DFT results

At the HSE level, interstitial C near the interface of SiO2 on the polar faces of 4H-SiC (0.7 Å into the 4H-SiC from interface 2, the C face, (000-1), of 4H-SiC against SiO2, bonded to 1 C + 3 Si at charge +2, bonded to 1 C + 1 H + 2 Si at charge -2) (remark: one site in one model; the defect moves or rebonds away from this site; its depth differs with its charge; this method missed its lab check; includes rebonding) shows a vertical level above valence band of 4H-SiC (charge -1 to 0) of 1.55 eV, a relaxation energy after the vertical transition (charge -1 to 0) of 1.02 eV and a mass-weighted displacement ΔQ between the charge states (0/-1) of 4.1 amu^½ Å.